Calculated properties

DFT-PBEsol gives the (1 1 0) surface of MnRhNiGa (F-43m, No. 216) (slab thickness = 8.3 Å) a surface energy of 1.85 J/m2. PET-OMat-S (machine-learned potential) gives the (1 1 0) surface of Ti<sub>2</sub>ZnGe<sub>3</sub> (Amm2, No. 38) (slab thickness = 7.7 Å) a surface energy of 1.15 J/m2. DFT-PBEsol predicts that the (100) surface of U2Pd2In (P4/mbm) (11.2 Å film) has a surface energy of 1.67 J/m2. PET-MAD-S 1.6 (machine-learned potential) predicts that the (110) surface of LiTaIrAl (F-43m) (15.1 Å film) has a surface energy of 1.94 J/m2. r2SCAN+rVV10 gives the (1 1 0) surface of NbRhCuIn (F-43m, No. 216) (slab thickness = 11.1 Å) a surface energy of 2.06 J/m2. DFT-HSE06 gives the (10-10) surface of V<sub>2</sub>Mo<sub>3</sub>Cr<sub>4</sub> (P-3m1, No. 164) (slab thickness = 10.9 Å) (remark: doubtful: it includes the strain energy of another functional's geometry) a surface energy of 3.49 J/m2. DFT-PBEsol predicts that the (11-20) surface of W<sub>2</sub>Al (P-3m1, No. 164) (slab thickness = 6.6 Å) has a surface energy of 2.70 J/m2. SevenNet-l3i5 (machine-learned potential) predicts that the (010) surface of LaCuO3 (Pbcm) (12.6 Å film) has a surface energy of 0.89 J/m2. HSE03 gives the (10-10) surface of kotulskite (palladium monotelluride) (P6<sub>3</sub>/mmc, No. 194) (slab thickness = 14.4 Å) (remark: doubtful: it includes the strain energy of another functional's geometry) a surface energy of 0.41 J/m2. PET-OMat-S (machine-learned potential) gives the (1 0 0) surface of NpAsS (P4/nmm, No. 129) (slab thickness = 5.7 Å) a surface energy of 1.10 J/m2. SevenNet-0 (machine-learned potential) gives the (0001) surface of C40 tantalum digermanide (slab thickness = 6.7 Å) a surface energy of 1.17 J/m2. DFT-HSE06 predicts that the (0 1 0) surface of Sc<sub>3</sub>Ga<sub>2</sub>N<sub>5</sub> (Immm, No. 71) (slab thickness = 8.9 Å) has a surface energy of 1.03 J/m2. DFT (LDA) predicts that the (0001) surface of MgNiO<sub>3</sub> (R-3, No. 148) (slab thickness = 18.0 Å) (remark: doubtful: it includes the strain energy of another functional's geometry) has a surface energy of 1.10 J/m2. optPBE-vdW gives the (1 1 0) surface of SrLa<sub>5</sub>In<sub>4</sub> (P4/mmm, No. 123) (slab thickness = 8.3 Å) (remark: doubtful: it includes the strain energy of another functional's geometry) a surface energy of 0.75 J/m2. PET-OMAD-S (machine-learned potential) predicts that the (110) surface of Pt3Sb2 (Ibam) (16.7 Å film) has a surface energy of 1.45 J/m2. WC gives the (1 0 1) surface of Zr<sub>4</sub>PtSi (P4/mcc, No. 124) (slab thickness = 4.2 Å) (remark: doubtful: it includes the strain energy of another functional's geometry) a surface energy of 2.06 J/m2. MACE-MPA-0 (machine-learned potential) gives the (100) surface of MgH2OCl2 (Pnma) (4.4 Å film) a surface energy of 0.18 J/m2. vdW-DF-C09 predicts that the (110) surface of Ag3Al7 (C2/m) (8.7 Å film) (remark: doubtful: it includes the strain energy of another functional's geometry) has a surface energy of 1.19 J/m2. DFT (LDA) predicts that the (0 1 0) surface of aluminum telluride (Cc, No. 9) (slab thickness = 6.3 Å) (remark: doubtful: it includes the strain energy of another functional's geometry) has a surface energy of 0.44 J/m2. SevenNet-l3i5 (machine-learned potential) gives the (1 0 0) surface of Ti<sub>3</sub>CoSi<sub>2</sub> (Pnnm, No. 58) (slab thickness = 12.6 Å) a surface energy of 2.43 J/m2. DFT-r2SCAN predicts that the (0 1 0) surface of Sr<sub>6</sub>N<sub>2</sub>OF<sub>3</sub> (C2/m, No. 12) (slab thickness = 11.1 Å) (remark: doubtful: it includes the strain energy of another functional's geometry) has a surface energy of 0.72 J/m2. r2SCAN+rVV10 predicts that the (0 1 0) surface of CuNiSbS<sub>3</sub> (P2<sub>1</sub>2<sub>1</sub>2<sub>1</sub>, No. 19) (slab thickness = 11.1 Å) has a surface energy of 0.84 J/m2. DFT-HSE06 predicts that the (10-10) surface of SrPt<sub>3</sub>Si<sub>2</sub> (P6<sub>3</sub>/mmc, No. 194) (slab thickness = 3.6 Å) (remark: doubtful: it includes the strain energy of another functional's geometry) has a surface energy of 1.59 J/m2. DFT-HSE06 gives the (1 0 1) surface of Nb<sub>4</sub>ZnSi (P4/mcc, No. 124) (slab thickness = 5.9 Å) (remark: doubtful: it includes the strain energy of another functional's geometry) a surface energy of 2.46 J/m2.